First-principles data

compound, symmetry, system, theory, remark, result
ilmenite cadmium metastannate, -, "neutral cadmium vacancy (VCd), 40-atom cell, chemical potentials of the pure elements", HSE06, doubtful: it includes the strain energy of another functional's geometry, E_f 7.27 eV
monoclinic BaSbGaS4, P21/m, "bromine dopant on a sulfur site (BrS) (site 1 of 3), on 1 of 16 sublattice sites", B3PW91, doubtful, total spin magnetic moment of the cell 1 μB